Calculated properties

Task: estimate the RPBE on rescaled rev-vdW-DF2 geometries result for subsurface interstitial O beneath the ferromagnetic Ni(111) surface (the most weakly bound atom of an adsorbed layer of 4.2 O atoms/nm² (2 per cell), with the others left on the surface, most stable site 2.15 to 4.3 Å deep) (remark: the same calculation in rev-vdW-DF2 missed its lab check on pure metals).
Answer: energy relative to O on the surface 2.75 eV

Task: estimate the HSE result for a complex of added sulfur and a trivalent carbon center (back-bonded to three Si) near the interface in SiO2-covered polar-face 4H-SiC (0.9 Å into the 4H-SiC from interface 2, the C face, (000-1), of 4H-SiC against SiO2) (remark: one site in one model; shallow levels aren't counted; a lower structure may be missing; its depth differs with its charge).
Answer: stable charge with the Fermi level at the VBM of 4H-SiC 1 e and stable charge with the Fermi level at the CBM of 4H-SiC -1 e

Q: What does HSE give for the Zr-Sc pair (Zr_{Hf}–Sc_{Hf}) in baddeleyite-type HfO2 (charge +1, spin 1, about C1 symmetry, nucleus: Sc with 7 O at 2.11 to 2.21 Å, part of the defect, 2.16 Å from the atom with the most spin) (remark: transition-metal guests' couplings missed their lab check)?
A: The isotropic ⁴⁵Sc hyperfine coupling a is -11.9 MHz and the axial ⁴⁵Sc hyperfine coupling b (A∥ = a + 2b) is 0.49 MHz.

Task: estimate the r2SCAN on HSE06 geometries result for the Li-Ga pair (Li_{i}–Ga_{Si}) in low quartz (SiO2) (charge -1, spin 1/2, about C1 symmetry, nucleus: Li with 4 O at 1.80 to 2.05 Å and 1 Si at 2.63 Å, part of the defect, 2.74 Å from the atom with the most spin) (remark: this charge is never the stable one).
Answer: isotropic ⁷Li hyperfine coupling a 1.57 MHz, axial ⁷Li hyperfine coupling b (A∥ = a + 2b) 0.87 MHz, quadrupole coupling eQVzz/h of ⁷Li -0.21 MHz and net spin on the atom (in its Voronoi cell) 0.005 electrons

Q: What does TASK on r2SCAN+rVV10 geometries give for a shorted capacitor of wurtzite Al0.67Sc0.33N (0001) between Pt(111) electrodes (8 cation planes thick, ordered alloy with zigzag chains of the rarer cation, fcc Pt strained to fit the film, abrupt single-domain model, with W in place of the metal of the electrode's first plane at its top interface) (remark: not checked against measurements; an electrode reconstructed; such voltages were far off in lab checks, mostly with the wrong sign)?
A: The built-in voltage (top electron barrier minus bottom, at zero displacement field) is -1.03 V.

Task: estimate the r2SCAN+rVV10//rev-vdW-DF2 result for (CH3)2NNH2(ads) on Rh(111) with an initial EtCp coverage of 1.9 per nm² (1.57 nm² cell) (remark: the same calculation in rev-vdW-DF2 missed its lab check on clean surfaces; the slab's lower magnetic state isn't used).
Answer: adsorption energy (negative if bound) -1.36 eV

Q: What does r2SCAN+rVV10 give for orthorhombic antipolar ZrO2 (space group No. 61, Pbca) containing gallium on 12.5% of its cation sites and charge-balancing oxygen vacancies on 3.12% of its O sites (clamped to the polar phase's (001) plane at 0% biaxial strain, in its own lowest orientation, one quasi-random Zr28Ga4O62 cell) (remark: not checked against measurements; the polar phase is strongly distorted)?
A: The energy relative to the polar Pca21 film is 30.4 meV per formula unit.

Q: What does LDA on r2SCAN+rVV10 geometries give for a free-standing (101) film of 6 cation layers cut from tetragonal (P42/nmc) ZrO2 (indexed on a 3.6 × 3.6 × 5.2 Å cell, with 2 H2O taken up on each face, doped with 2 Gd for Zr and 1 O vacancy per 45 Å² cell, dopants in the outermost cation layer) (remark: not checked against measurements)?
A: The solution energy (taking up bixbyite Gd2O3 and giving off monoclinic ZrO2) is -0.867 eV per Gd.

Task: estimate the r2SCAN ΔSCF on r2SCAN+rVV10 geometries result for a surface As atom (bonded to 3 Ga, and to Si of the adsorbate; 0.4 Å below the adsorbate-free surface's top heavy atom) beside reacted SiHCl3 (split into Cl2HSi (on As) and Cl (on Ga)) on clean GaAs(110) surface (coverage 0.74 per nm²) (remark: its lab check passed, but had no case like this; other products may be lower).
Answer: core-level As 3d5/2 binding-energy shift (relative to the substrate's own line) 0.52 eV, initial-state part of the As 3d5/2 shift (relative to the substrate's own line) 0.26 eV and final-state (screening) part of the As 3d5/2 shift (relative to the substrate's own line) 0.26 eV

Q: What does r2SCAN+rVV10 give for a single Au adatom on Pt(100)?
A: The distance to the nearest Pt atom (at its lowest site) is 2.68 Å, the height above the clean surface's outermost atom (at its lowest site) is 1.74 Å, the Bader charge (at its lowest site) is -0.02 e and the magnitude of its Hirshfeld spin moment (at its lowest site) is 0.00 μB.

Q: What does binary-encounter-Bethe (BEB) theory on G0W0 levels//ωB97X-D3(BJ) give for gaseous Si(OH)(OMe)2 (name: hydroxodimethoxosilicon) (remark: not checked against measurements)?
A: The total electron-impact ionization cross section at 70 eV is 14.3 Å², the total electron-impact ionization cross section at 100 eV is 14.3 Å², the total electron-impact ionization cross section at 200 eV is 11.7 Å², the total electron-impact ionization cross section at 500 eV is 7.05 Å² and the total electron-impact ionization cross section at 1000 eV is 4.32 Å².

Q: What does HSE06 on r2SCAN+rVV10 geometries give for antipolar orthorhombic (Pbca) ZrO2 with Be on 3.12% of the cation sites and compensating vacancies on 1.56% of the O sites (clamped to the polar phase's (111) plane at +2% biaxial strain, in its own lowest orientation, one quasi-random Zr31BeO63 cell) (remark: not checked against measurements)?
A: The highest filled level relative to the polar Pca21 film's (aligned at the anions) is -0.06 eV and the lowest empty level relative to the polar Pca21 film's (aligned at the anions) is -0.11 eV.

Q: What does HSE06 (partly with r2SCAN force constants) + T-matrix give for an Er substitutional on Si in 4H-SiC (4H polytype, quasi-cubic (k) Si site, charge -1) (remark: not checked against measurements; the defect's scattering is probably a little low; a charged defect's resonance can depend on the cell's size; from a small supercell, whose images affect the defect strongly)?
A: The lowest resonant phonon-scattering frequency (sharp or broad, from the scattering phase shifts) is 3.0 THz.

Q: What does rev-vdW-DF2 give for dissociation of adsorbed Ir(hfac)(CO)2 into adsorbed Ir(hfac)(CO) and adsorbed CO on Ir(211) carrying 4.4 preadsorbed Al atoms per nm² (1.82 nm² cell, hfac: hexafluoroacetylacetonate) (remark: this method missed its lab check on clean surfaces' barriers)?
A: The energy of the transition state relative to the gas-phase reactant is -5.18 eV.

Q: What does ωB97M-V//r2SCAN+rVV10 give for the ligand transfer F* + AlCl(CH3)2 → CH3* + AlFCl(CH3), which hands CH3 to the added Zr atom (originally bonded to 6 F) on β-ZrF4(100) with one extra ZrF4 unit (1.54 nm² cell) (remark: r2SCAN+rVV10 missed its lab check on barriers; a higher saddle may lie on the way; a lower path may exist; a surface atom is also pulled from its site; the product has a lower form)?
A: The overall barrier (largest rise from any state to a later one, desorption included) is 3.09 eV.

Q: What does RPBE ΔSCF on r2SCAN+rVV10 geometries give for a Cl atom (in ClF, which has no bond to the surface; bonded to F; accepting 2 H bonds from N) of reacted ClF3 (split into ClF2 (on Ti) and F (on Ti)) on NH/TiN(111) (1 ML, bulk-continuation N sites) (coverage 1.08 per nm²) (remark: not checked against measurements; an idealized termination; other products may be lower; a charge-transfer final state, so the main line may lie higher)?
A: The core-level Cl 2p3/2 binding-energy shift (relative to Cl bonded to 3 F in gaseous ClF3, after adding the adsorbate-free surface's work function) is -11.19 eV.

Task: estimate the rev-vdW-DF2 with HSE06 band edges result for a Pt substitutional on B in Al7BN8 (space group Cm, No. 8) (an ordered alloy, with the pure elements as reservoirs) (remark: not converged with the cell's size; not checked against measurements).
Answer: formation energy with Fermi level in mid gap 4.50 eV and most stable charge with Fermi level in mid gap -1 e

Task: estimate the RPBE result for a single Co adatom on Mo(211) (remark: the same calculation in r2SCAN+rVV10 missed its lab check on barriers; functionals disagree on its spin).
Answer: hopping diffusion barrier in the easiest direction 0.463 eV, hopping diffusion barrier in the second easiest direction 1.317 eV and barrier for exchange with a surface atom 1.344 eV

Task: estimate the GGA-PBEsol result for random vacancies on the Si sublattice of RhSi (space group Pnma, No. 62) (12.0 per 100 lattice sites, or 24% of the Si sites) (remark: the lattice partly rebuilt itself on relaxing; a cell changed shape, which a film might not allow; not fully relaxed).
Answer: density of states at the Fermi level 0.43 states/(eV atom)

Q: What does r2SCAN+rVV10//rev-vdW-DF2 give for Al(CH3)2 adsorbed on the CH3-precovered Al-terminated RuAl(100) surface (6.5 CH3/nm²) (1.07 nm² cell) (remark: the same calculation in rev-vdW-DF2 missed its lab check on clean surfaces; the layer rearranges into a higher form than its reference, and a lower one may exist; an adsorbed state may be short-lived)?
A: The formation energy (against Al(s), CH4(g) and H2(g)) is 1.39 eV and the change in adsorption energy from the clean surface (positive if weaker) is 0.51 eV.

Q: What does HSE give for the Li-Au pair (Li_{i}–Au_{Si}) in Si (net spin 3 μB at charge +1 and 2 μB at charge 0) (remark: the spin is unsure)?
A: The mass-weighted displacement ΔQ between the charge states (+1/0) is 1.15 amu^½ Å and the largest displacement of an atom between the charge states (+1/0) is 0.06 Å.

Q: What does rev-vdW-DF2 give for WOF4 adsorbed on Si-terminated tetragonal WSi2(112) precovered with 14.5 F per nm² (1.24 nm² cell) (remark: this method missed its lab check on clean surfaces; the surface itself rearranges; the layer has a lower arrangement that the search missed; may include a further rebuilding of the surface; it binds differently on the clean surface)?
A: The change in adsorption energy from the clean surface (positive if weaker) is 0.05 eV.

Q: What does optB88-vdW//rev-vdW-DF2 give for surface decomposition of CH3CH(CH3)CH3* to CH3C(CH3)CH3* + H* on the Al termination of NiAl(100) (remark: the same calculation in rev-vdW-DF2 missed its lab check)?
A: The activation barrier from the adsorbed reactant is 1.25 eV and the energy of the transition state relative to the gas-phase reactant is 0.81 eV.

Task: estimate the optB88-vdW//rev-vdW-DF2 result for the elementary step CH3O* + NH3* → CH3OH* + NH2* on Hf/N-terminated HfN(100) (remark: not checked against measurements).
Answer: reaction energy (each species adsorbed separately) 0.97 eV

Q: What does r2SCAN with HSE06 band edges give for vanadium (V, which isn't a vacancy) on Ga's site in alpha-Ga2O3 (space group R-3c) (remark: such peaks were too low in GaN; this method missed its lab check on levels)?
A: The emission peak if radiative (electron capture at charge +2) is 1.34 eV.

Q: What does r2SCAN+rVV10 give for a single Au atom adsorbed at the B step edge (triangular microfacet) of Mg(0001) (remark: the adatom is metastable, as it's lower once it enters or rearranges the surface)?
A: The distance to the nearest Mg atom (at the step's foot) is 2.55 Å and the magnitude of its Hirshfeld spin moment (at the step's foot) is 0.00 μB.

Task: estimate the r²SCAN result for an O atom (bonded to 3 In and 1 Zn; 3.07 Å from the defect) at interstitial H (charge -1; as H on metal; nearest metals Zn at 1.7 Å, Ga at 1.7 Å, Zn at 2.6 Å, Ga at 3.2 Å and In at 3.3 Å) in amorphous In-Ga-Zn oxide (In:Ga:Zn = 1:1:2) (remark: not checked against measurements; a learned potential made the glass; usually not the lowest form at this charge; includes a lasting rearrangement of the glass; without the cell's charged background, about 0.2 eV higher per unit of positive charge; with the core hole its sign may differ).
Answer: initial-state O 1s binding-energy shift (relative to its element's mean in the defect-free film) -0.05 eV and initial-state O 1s binding-energy shift (relative to the same atom without the defect) 0.19 eV

Q: What does r²SCAN give for C on O's site in α-Al2O3 (space group R-3c) (net spin 1 μB at charge -1 and 0 μB at charge -2, in a metastable form at charge -1)?
A: The mass-weighted displacement ΔQ between the charge states (-1/-2) is 1.54 amu^½ Å and the largest displacement of an atom between the charge states (-1/-2) is 0.12 Å.

Task: estimate the r²SCAN result for H diffusion along the (11-21)[1-100] symmetric tilt grain boundary in hcp Ti (remark: this method missed its lab check).
Answer: activation energy including any defect formation (along [1-100]) 0.31 eV, activation energy including any defect formation (along [11-2-6]) 0.32 eV, activation energy in the easiest direction minus the bulk's -0.24 eV and activation energy in the easiest direction minus the bulk's, plus the segregation energy -0.20 eV

Q: What does HSE give for a Ta substitutional on Al in MgAl2O4 spinel?
A: The distance from the Ta atom to its nearest neighbour, O (charge +2) is 1.97 Å, the displacement of the Ta atom from the lattice site (charge +2) is 0.00 Å, the distance from the Ta atom to its nearest neighbour, O (charge +1) is 1.98 Å, the displacement of the Ta atom from the lattice site (charge +1) is 0.00 Å, the distance from the Ta atom to its nearest neighbour, O (charge 0) is 2.08 Å and the displacement of the Ta atom from the lattice site (charge 0) is 0.00 Å.

Task: estimate the rev-vdW-DF2 result for the band of the Si-N stretch of NH2 bonded to Si (mixed with the motion of the slab's own bonds; 7 modes per cell) at the reacting site before the step N-H* + MoCl5 → N-MoCl4* + HCl on β-Si3N4(0001) with surface densities of 6.0 nm⁻² for NH2 and 6.0 nm⁻² for NH (1.5 nm² cell) (remark: not checked against measurements).
Answer: infrared intensity (per cell, field normal to the surface) 140 km/mol

Q: What does r²SCAN give for interstitial N next to a vacancy of Al in Al8Mo3 (space group C2/m) (vacancy on the 4i Al site whose nearest neighbor is Mo at 2.55 Å, cell with β = 101°)?
A: The relaxation volume (220-site supercell) is 1.4 Å³, the distance from the defect atom to the nearest Mo atom is 1.90 Å and the distance from the N defect atom to the center of the vacant site is 1.86 Å.